Crystal, System, Functional, Remark, Result
gaseous SH(NEtMe), name: (ethylmethylamido)hydridosulfur, binary-encounter-Bethe (BEB) theory on G0W0 levels//ωB97X-D3(BJ), this method missed its lab check, peak total electron-impact ionization cross section 15.5 Å²
gaseous SnMe2(OH), name: hydroxodimethyltin, G0W0@ωB97X-D3(BJ)//ωB97X-D3(BJ), not checked against measurements, "binding energy of occupied level 7 (counted from the highest, with levels of like energy grouped) 13.7 eV; binding energy of occupied level 8 (counted from the highest, with levels of like energy grouped) 14.0 eV; binding energy of occupied level 9 (counted from the highest, with levels of like energy grouped) 14.2 eV; binding energy of occupied level 10 (counted from the highest, with levels of like energy grouped) 14.5 eV; binding energy of occupied level 11 (counted from the highest, with levels of like energy grouped) 14.5 eV; binding energy of occupied level 12 (counted from the highest, with levels of like energy grouped) 16.3 eV"
suspended 6-cation-layer-thick TiO2 membrane cut parallel to the (101) plane of anatase (I41/amd), "2 × 1 lateral supercell, no passivation, Al_Ti ×1 and F_O ×1 per 39 Å² cell, dopants in the outermost cation plane", LDA on r²SCAN+rVV10 geometries, not checked against measurements, solution energy (taking up corundum and HF and giving off rutile TiO2 and H2O) -0.525 eV per Al; change on doping in the vacuum-level step (face near the dopants minus far face) 0.07 eV
unsupported 5-cation-layer (010) slab cleaved from ferroelectric o-ZrO2 (Pca21), "polar c axis, bare surfaces", r²SCAN+rVV10, not checked against measurements; it may have no barrier to the lower form; only metastable, energy above the lowest structure found for this film 139 meV per cation; magnitude of the difference between its faces' vacuum levels 0.13 eV
"CaTiO3 in the perovskite structure with 3 Nd and 3 Al substituting for Ca and Ti, respectively, per 8 f.u.", "monodomain at 0 K and constant strain, one unstressed quasi-random configuration, SG P1, pseudocubic lattice parameters a ≤ b ≤ c", r²SCAN+rVV10 with PBEsol's Born charges and ε∞, "this method missed its lab check; the perovskite cell's tilts and polarity may come from its cation order; the cell is polar, so this may be a frozen ferroelectric's response; r2SCAN+rVV10 overestimates undoped CaTiO3's permittivity", mean static permittivity 56.2; static permittivity along a 64.4; static permittivity along b 65.3; static permittivity along c 38.9
amorphous indium-gallium oxide (1:1 In:Ga), "Ga atom (bonded to 4 O; 3.89 Å from the defect) at interstitial H (charge -1; as H on metal; nearest metals In at 1.8 Å, In at 2.1 Å, In at 3.1 Å, Ga at 3.3 Å and Ga at 3.3 Å)", r²SCAN, "such values missed their lab check; a learned potential made the glass; usually not the lowest form at this charge; includes a lasting rearrangement of the glass; the sign means little, as η is near 1", quadrupole coupling C_Q of ⁷¹Ga 16.4 MHz; field-gradient asymmetry η 0.94
"(0001)-oriented wurtzite-phase ZnO, surface-hydroxylated to 5.6 bridging OH groups/nm²", "surface O atom (bonded to 2 H and Zn; donating 2 H bonds to O; 0.6 Å above the adsorbate-free surface's top heavy atom) beside reacted SiH2Cl2 (split into ClH2Si (on O) and Cl (on Zn)), θ = 0.92 nm⁻²", r²SCAN ΔSCF on r²SCAN+rVV10 geometries, "its lab check passed, but had no case like this; the slab has an unscreened polarization field; the slab's own field lowers the top's lines by roughly 0.2 eV against the substrate's; other products may be lower", "core-level O 1s binding energy (from the vacuum level of the adsorbate-free surface, calibrated to one measured line) 535.88 eV; core-level O 1s binding-energy shift (relative to the substrate's own line) 2.60 eV; initial-state part of the O 1s shift (relative to the substrate's own line) 0.81 eV"
clean Ru(0001), "F atom (bonded to Ti, and to Ru of the surface; F-Ti 1.91 Å, F-surface Ru 2.13 Å) of intact adsorbed TiF4, θ = 0.99 nm⁻²", r²SCAN+rVV10, -, height above the adsorbate-free surface's top heavy atom 2.1 Å